{"compound": "MnCr2O8", "space_group": "No. 147", "method": "r2SCAN+rVV10", "volume [Å³/atom]": 12.9}
{"compound": "NbTe4 (niobium tetratelluride)", "space_group": "No. 15", "method": "PBEsol", "lattice constant a [Å]": 9.181, "lattice constant b [Å]": 9.201, "lattice constant c [Å]": 6.781}
{"compound": "InGa3Se4", "space_group": "No. 25", "method": "r2SCAN+D3(BJ)", "lattice constant a [Å]": 3.818, "lattice constant b [Å]": 16.35, "lattice constant c [Å]": 6.635}
{"compound": "Hf2MoZn2(100) slab", "space_group": "No. 65", "system": "3.6 Å thick layer", "method": "r²SCAN", "computed band gap [eV]": 0.00}
{"compound": "ZrTi2VN4", "space_group": "No. 166", "method": "r²SCAN", "density of states within about 0.4 eV of the Fermi level [states/eV per atom]": 0.496}
{"compound": "PtNiCuAl", "space_group": "No. 47", "method": "r²SCAN", "density of states within about 0.4 eV of the Fermi level [states/eV per atom]": 0.302}
{"compound": "ScVO4", "space_group": "P2/c", "system": "neutral V-on-Sc antisite, 48-atom cell", "method": "r2SCAN+D3(BJ)", "net spin moment of the cell [μB]": 2, "largest spin moment on one atom [μB]": 1.373}
{"compound": "V3Mn4Si", "space_group": "No. 166", "system": "Sn on the Si site, 1/4 substitution", "method": "PBEsol", "substitution energy [eV]": 2.39}
{"compound": "Nb4V2Mo3", "space_group": "No. 164", "method": "vdW-DF-cx", "density of states within about 0.2 eV of the Fermi level [states/eV per atom]": 1.026}
{"compound": "V5S8 (pentavanadium octasulfide)", "space_group": "No. 12", "system": "Te on the S site (site 2 of 3), 1/16 substitution", "method": "r2SCAN+D3(BJ)-ATM", "remark": "doubtful", "substitution energy [eV]": 1.53}
{"compound": "HfTa6Mo2(001) slab", "space_group": "No. 12", "system": "9.4 Å thick layer", "method": "r²SCAN", "work function [eV]": 3.78}
{"compound": "BeZnGe2As4", "space_group": "C2", "method": "PBEsol", "computed band gap [eV]": 0.56}
{"compound": "SrTa3O6", "space_group": "No. 160", "system": "neutral Ta-site vacancy, relative to the pure elements, supercell of 50 atoms", "method": "BLYP", "remark": "doubtful: it includes the strain energy of another functional's geometry", "defect formation energy [eV]": -0.60}
{"compound": "Ta5W4Cu", "space_group": "No. 123", "method": "r2SCAN+SOC", "density of states within about 0.2 eV of the Fermi level [states/eV per atom]": 0.796}
{"compound": "Rb2CdCl2Br2", "space_group": "I4/mmm", "system": "Te substituting for Br, 1 in 10", "method": "r2SCAN+D3(BJ)-ATM", "net spin moment of the cell [μB]": 1, "largest spin moment on one atom [μB]": 0.549}
{"compound": "NiOsAl4B4", "space_group": "No. 83", "method": "HSE06", "density of states within about 0.4 eV of the Fermi level [states/eV per atom]": 0.156}